Calculations on the Mössbauer signal from 119Sn nuclei in BiIn5Sn (P4/mmm, tetragonal) with r2SCAN yield an isomer shift (IS) at the Sn site relative to CaSnO3 or SnO2 of 2.83 mm/s, a Sn Mössbauer ΔE_Q of -0.44 mm/s, a Sn-site V_zz of 5.35 ×10²¹ V/m² and a Sn quadrupolar asymmetry parameter η_Q of 0.00.
Calculations on the Mössbauer signal from 119Sn nuclei in C12H18FeO6Sn (P-1, triclinic) with r²SCAN+rVV10 yield an isomer shift (IS) at the Sn site relative to CaSnO3 or SnO2 of 1.67 mm/s, a Sn Mössbauer ΔE_Q of 2.68 mm/s, a Sn-site V_zz of -30.4 ×10²¹ V/m² and a Sn quadrupolar asymmetry parameter η_Q of 0.63.
With r²SCAN+rVV10, we obtain for the Mössbauer signal from 119Sn nuclei in Ba3SnTe4 (P4/mmm, tetragonal) an isomer shift (IS) at the Sn site relative to CaSnO3 or SnO2 of 3.73 mm/s, a Sn Mössbauer ΔE_Q of 0.23 mm/s, a Sn-site V_zz of -2.73 ×10²¹ V/m² and a Sn quadrupolar asymmetry parameter η_Q of 0.00.
With r2SCAN, we obtain for the Mössbauer signal from 119Sn nuclei in K2O7Sn2Ti2 (P-3m1, trigonal) an isomer shift (IS) at the Sn site relative to CaSnO3 or SnO2 of 2.53 mm/s, a Sn Mössbauer ΔE_Q of 2.15 mm/s, a Sn-site V_zz of -25.9 ×10²¹ V/m² and a Sn quadrupolar asymmetry parameter η_Q of 0.00.
Calculations on the Mössbauer signal from 119Sn nuclei in CuMg14Sn (P-6m2, hexagonal) with r2SCAN yield an isomer shift (IS) at the Sn site relative to CaSnO3 or SnO2 of 2.25 mm/s, a Sn Mössbauer ΔE_Q of -0.25 mm/s, a Sn-site V_zz of 2.98 ×10²¹ V/m² and a Sn quadrupolar asymmetry parameter η_Q of 0.00.
Calculations on the Mössbauer signal from 119Sn nuclei in Al5SnSr5 (P-6m2, hexagonal) with r2SCAN yield an isomer shift (IS) at the Sn site relative to CaSnO3 or SnO2 of 1.93 mm/s, a Sn Mössbauer ΔE_Q of -0.26 mm/s, a Sn-site V_zz of 3.10 ×10²¹ V/m² and a Sn quadrupolar asymmetry parameter η_Q of 0.00.
Calculations on the Mössbauer signal from 119Sn nuclei in AgPuSn (P63/mmc, hexagonal) with r2SCAN yield an isomer shift (IS) at the Sn site relative to CaSnO3 or SnO2 of 1.91 mm/s, a Sn Mössbauer ΔE_Q of -0.94 mm/s, a Sn-site V_zz of 11.3 ×10²¹ V/m² and a Sn quadrupolar asymmetry parameter η_Q of 0.00.
With r²SCAN+rVV10, we obtain for the Mössbauer signal from 119Sn nuclei in La6S4Sn (Cmcm, orthorhombic) an isomer shift (IS) at the Sn site relative to CaSnO3 or SnO2 of 1.90 mm/s, a Sn Mössbauer ΔE_Q of 0.85 mm/s, a Sn-site V_zz of -10.2 ×10²¹ V/m² and a Sn quadrupolar asymmetry parameter η_Q of 0.04.
With r2SCAN, we obtain for the Mössbauer signal from 119Sn nuclei in HfO6RaSnSr (F-43m, cubic) an isomer shift (IS) at the Sn site relative to CaSnO3 or SnO2 of 0.03 mm/s and a Sn Mössbauer ΔE_Q of 0.00 mm/s.
With r²SCAN+rVV10, we obtain for the Mössbauer signal from 119Sn nuclei in Se4SnSrZn (Ama2, orthorhombic) an isomer shift (IS) at the Sn site relative to CaSnO3 or SnO2 of 1.60 mm/s, a Sn Mössbauer ΔE_Q of 0.50 mm/s, a Sn-site V_zz of -5.98 ×10²¹ V/m² and a Sn quadrupolar asymmetry parameter η_Q of 0.24.
Calculations on the Mössbauer signal from 119Sn nuclei in chalcopyrite zinc tin arsenide with r²SCAN+rVV10 yield an isomer shift (IS) at the Sn site relative to CaSnO3 or SnO2 of 1.80 mm/s, a Sn Mössbauer ΔE_Q of -0.03 mm/s, a Sn-site V_zz of 0.39 ×10²¹ V/m² and a Sn quadrupolar asymmetry parameter η_Q of 0.00.
Calculations on the 119Sn Mössbauer spectrum of SnBiSb2 (P4/mmm) with r²SCAN+rVV10 yield an isomer shift (IS) at the Sn site relative to CaSnO3 or SnO2 of 2.58 mm/s and a Sn Mössbauer ΔE_Q of -0.02 mm/s.
With r2SCAN, we obtain for the Mössbauer signal from 119Sn nuclei in SnTi2 (I4/mmm, tetragonal) an isomer shift (IS) at the Sn site relative to CaSnO3 or SnO2 of 1.67 mm/s, a Sn Mössbauer ΔE_Q of 0.59 mm/s, a Sn-site V_zz of -6.93 ×10²¹ V/m² and a Sn quadrupolar asymmetry parameter η_Q of 0.40.
With r2SCAN, we obtain for the Mössbauer signal from 119Sn nuclei in GaLa6Sn (P4/mmm, tetragonal) an isomer shift (IS) at the Sn site relative to CaSnO3 or SnO2 of 1.79 mm/s, a Sn Mössbauer ΔE_Q of -0.10 mm/s, a Sn-site V_zz of 1.15 ×10²¹ V/m² and a Sn quadrupolar asymmetry parameter η_Q of 0.00.
Calculations on the Mössbauer signal from 119Sn nuclei in Cs2SSe2Sn2 (C2/m, monoclinic) with r²SCAN+rVV10 yield an isomer shift (IS) at the Sn site relative to CaSnO3 or SnO2 of 2.99 mm/s, a Sn Mössbauer ΔE_Q of 0.68 mm/s, a Sn-site V_zz of -8.17 ×10²¹ V/m² and a Sn quadrupolar asymmetry parameter η_Q of 0.16.
Calculations on the Mössbauer signal from 119Sn nuclei in AlBa2Se5Sn (Cmc21, orthorhombic) with r²SCAN+rVV10 yield an isomer shift (IS) at the Sn site relative to CaSnO3 or SnO2 of 2.75 mm/s, a Sn Mössbauer ΔE_Q of 0.44 mm/s, a Sn-site V_zz of -5.19 ×10²¹ V/m² and a Sn quadrupolar asymmetry parameter η_Q of 0.41.
Calculations on the Mössbauer signal from 119Sn nuclei in EuO9Si3Sn (P-6c2, hexagonal) with r2SCAN yield an isomer shift (IS) at the Sn site relative to CaSnO3 or SnO2 of -0.13 mm/s, a Sn Mössbauer ΔE_Q of 0.00 mm/s, a Sn-site V_zz of -0.031 ×10²¹ V/m² and a Sn quadrupolar asymmetry parameter η_Q of 0.00.
Calculations on the Mössbauer signal from 119Sn nuclei in BeCs2Se4Sn (Fddd, orthorhombic) with r²SCAN+rVV10 yield an isomer shift (IS) at the Sn site relative to CaSnO3 or SnO2 of 1.43 mm/s, a Sn Mössbauer ΔE_Q of 0.17 mm/s, a Sn-site V_zz of -2.09 ×10²¹ V/m² and a Sn quadrupolar asymmetry parameter η_Q of 0.13.
Calculations on the Mössbauer signal from 119Sn nuclei in Au4Mg2Sn (C2/m, monoclinic) with r2SCAN yield an isomer shift (IS) at the Sn site relative to CaSnO3 or SnO2 of 2.09 mm/s, a Sn Mössbauer ΔE_Q of -0.38 mm/s, a Sn-site V_zz of 4.20 ×10²¹ V/m² and a Sn quadrupolar asymmetry parameter η_Q of 0.81.
Calculations on the Mössbauer signal from 119Sn nuclei in CaO8SnV2 (C2/m, monoclinic) with r2SCAN yield an isomer shift (IS) at the Sn site relative to CaSnO3 or SnO2 of 0.00 mm/s, a Sn Mössbauer ΔE_Q of -0.18 mm/s, a Sn-site V_zz of 2.14 ×10²¹ V/m² and a Sn quadrupolar asymmetry parameter η_Q of 0.39.
Calculations on the Mössbauer signal from 119Sn nuclei in AuSn2 (I4/mcm, tetragonal) with r2SCAN yield an isomer shift (IS) at the Sn site relative to CaSnO3 or SnO2 of 2.78 mm/s, a Sn Mössbauer ΔE_Q of -0.61 mm/s, a Sn-site V_zz of 6.39 ×10²¹ V/m² and a Sn quadrupolar asymmetry parameter η_Q of 0.96.
With r²SCAN+rVV10, we obtain for the 119Sn Mössbauer spectrum of Tl3Sn2TaS6 (C2/m) an isomer shift (IS) at the Sn site relative to CaSnO3 or SnO2 of 3.63 mm/s, a Sn Mössbauer ΔE_Q of 0.14 mm/s, a Sn-site V_zz of -1.49 ×10²¹ V/m² and a Sn quadrupolar asymmetry parameter η_Q of 0.95.
With r2SCAN, we obtain for the Mössbauer signal from 119Sn nuclei in F6MnSnZn (P-31c, trigonal) an isomer shift (IS) at the Sn site relative to CaSnO3 or SnO2 of 4.58 mm/s, a Sn Mössbauer ΔE_Q of 0.06 mm/s, a Sn-site V_zz of -0.69 ×10²¹ V/m² and a Sn quadrupolar asymmetry parameter η_Q of 0.00.
Calculations on the Mössbauer signal from 119Sn nuclei in F6PbSnTl2 (P1, triclinic) with r2SCAN yield an isomer shift (IS) at the Sn site relative to CaSnO3 or SnO2 of 3.28 mm/s, a Sn Mössbauer ΔE_Q of 1.85 mm/s, a Sn-site V_zz of -22.4 ×10²¹ V/m² and a Sn quadrupolar asymmetry parameter η_Q of 0.03.